[r²SCAN] Ni2 Ti2 Zn1 [Immm, no. 71]: g(E_F) = 1.02 per eV per atom